Cu$_{3}$Ag$_{3}$Sn$_{2}$ in P4mm, no. 99
functional: LAK
calculated energy gap: 0.00 eV